Calculated properties

SrZr3CS5 [P-1, #2] was studied in r2SCAN, where its ρ_calc equals 4.28 g cm⁻³, its cohesive energy of the solid equals 5.89 eV per atom and its N(E_F) equals 0.076 per eV per atom.
Within r2SCAN, a (101)-oriented surface of Fe4Ir [I4/m, #87] is found to have a workfunction of 4.20 eV.
Be2SbO3F [R3, #146] was studied in HSE06, where its theoretical minimum direct energy gap equals 6.00 eV.
Within r2SCAN, a (010)-oriented surface of LaO(O2) [Cmcm, #63] is found to have a VBM depth below vacuum of 5.39 eV.
Within r2SCAN+rVV10, Pt2TeSe4 [C2/m] (no spin) is found to have a theoretical band-gap energy of 0.00 eV.
Ni3HfO5 [P3] was studied in r2SCAN+U, where its magnetization M equals 0.00 μB/atom.
Within r2SCAN+U, Zn3Mn5O8 [R-3m, #166] is found to have a net magnetization μ₀M with unconstrained spin directions of 0.00 T and a net moment per magnetic atom from an unconstrained noncollinear calculation of 0.00 μ_B.
Within r2SCAN, Ga5C [C2/m, #12] is found to have a formation energy from the elements of 0.03 eV per atom.
Within r2SCAN, FeRuPd2Al4 [P4/mmm] is found to have a formation energy from the elements of -0.69 eV per atom.
W2RuC [P63/mmc, #194] was studied in r2SCAN, where its formation energy from the elements equals -0.02 eV per atom.
A (221)-oriented surface of L12 Fe3Ga was studied in r2SCAN, where its surface energy σ equals 2.20 J/m^2.
Ba4Sc2Cr4HfV2As2O8 [P4/mmm] (u: 6.2, double counting: following, bands: pbesol, kelvin: 600) was studied in PBEsol+DMFT at 600 K with U = 6.2 eV, paramagnetic, where its gap in the paramagnetic DMFT spectral function equals 0.0 eV, its largest long-lived local moment along one axis in paramagnetic DMFT equals 2.42 μ_B and its largest single-axis instantaneous local moment from dynamical mean-field theory equals 3.07 μ_B.